Calculated properties

Li4 O6 Se1 Te1 (P1), 1/1 superlattice | SevenNet-0 (machine-learned potential) | θ_D from elastic constants 338.8 K